{"compound": "BaSn3S4", "space_group": "Pm", "method": "r2SCAN+rVV10", "K_0 [GPa]": 39}
{"compound": "Ta2Zn3Al14Si", "space_group": "R-3m", "method": "r2SCAN meta-GGA", "K_0 [GPa]": 109}